YScN2 (P4/nmm), (100) surface, 10.1 Å film by DFT (PBE) → CBM depth below vacuum 2.43 eV
perovskite CaMnO₃ (100) (Pnma, no. 62), t_film = 10.7 Å by r2SCAN meta-GGA (remark: not the ground state) → CBM depth below vacuum 5.50 eV
Ge3 N4 O2 Si1 (P1, no. 1), neutral hydrogen interstitial defect, relative to the pure elements, supercell of 30 atoms by revPBE (remark: doubtful: it includes the strain energy of another functional's geometry) → E_f 1.96 eV
Ga1 In1 S1 Se1 (R3m, no. 160), neutral sulfur-site vacancy, relative to the pure elements, supercell of 28 atoms by PBE+D3(BJ) → E_f 3.37 eV
Cd4S3Se (P3m1), N substituting for S (site 3 of 3), 1 in 12 by AM05 (remark: doubtful: it includes the strain energy of another functional's geometry) → ΔE_sub 3.42 eV
Ge5 Sn1 (100) (I4̄m2, no. 119), H-passivated thin film, t = 6.2 Å by DFT (PBEsol) → γ (relative to bulk and molecular H₂) 0.376 J/m^2
ordered W₀.₅Mo₀.₅N (Pnnm, no. 58) by DFT-LDA → DOS within ~0.2 eV of EF 0.414 states/eV per atom
layered perovskite Cs₃Sb₂Br₉, tin on the antimony site, 1 out of 4 by DFT (PBE) → a 8.135 Å, c 9.920 Å, average bond length at the dopant site (6 nearest neighbors) 2.822 Å, per-atom volume change ΔV/V0 -0.744 %
α-MgH2 (P42/mnm), (001) surface, 18.0 Å film by HSE06 hybrid DFT → CBM depth below vacuum 1.65 eV
A-type Y₂O₃ (0001) (P3̄m1, no. 164), t_film = 17.7 Å by DFT (PBE) → ionization energy 6.30 eV
NiW, (110) film, about 9 Å thick, with Pt for the outermost W by r2SCAN meta-GGA → calculated VBM–CBM gap 0.00 eV
Ti₂AlC MAX phase (P6₃/mmc, no. 194) by DFT (PBEsol) (remark: doubtful: it includes the strain energy of another functional's geometry) → heat of formation -0.79 eV atom⁻¹
L10 PdPt (110), t_film = 13.6 Å by DFT (PBEsol) → E_surf 2.12 J/m^2
Bi1 Mg2 O12 Sb3 (Cmm2, no. 35), neutral oxygen-site vacancy (site 2 of 6), relative to the pure elements, supercell of 36 atoms by DFT (PBEsol) → E_f 3.49 eV
Al2 Bi1 O7 Rb2 Sb1 (P3m1, no. 156) by PBE0@PBE → calculated VBM–CBM gap 5.31 eV
PbTe (Fm-3m), (110) surface, 9.0 Å film by RPBE → calculated VBM–CBM gap 0.93 eV; vs measured: bulk PbTe (Fm-3m): band gap = 0.32 eV (direct)
wurtzite GaN (101̄0), t_film = 8.3 Å by WC → ionization energy 5.90 eV; vs measured: GaN (P63mc): ionisation energy = 7.5 eV (p-type; sum of electron affinity and band gap)
MnSb2F12, Sn substituting for Sb in a sheet, 16.7% Sn by r2SCAN+rVV10 → net μ_spin per cell 14 μ_B, largest single-site spin moment (m_max) 4.201 μ_B
MnFeNi2 (I-4m2), (100) surface, 3.6 Å film by DFT (PBE) → net spin moment 2.14 μB/atom
LiO4I (I41/a), sheet, 2 layers by PBE+D3(BJ) → harmonic mean of the directional hole effective masses 2.235 m_e
Cu2 Ti1 W1 (P4mm, no. 99) by vdW-DF-cx → V/N 13.8 Å3/atom
LuAuSn (F-43m), (110) surface, 11.6 Å film by DFT (PBE) → calculated VBM–CBM gap 0.00 eV
perovskite MgGeO₃ (100), t_film = 5.1 Å by HSE06@PBE → CBM depth below vacuum 3.71 eV
Li2TaNbO6 (R-3) by DFT (PBEsol) → lowest zone-center optical phonon frequency (negative if imaginary) -77.02 cm^-1, direction-averaged optical dielectric constant 5.911, long-wavelength index of refraction (isotropic average) 2.431, linear birefringence (e-ray index minus o-ray index) 0.110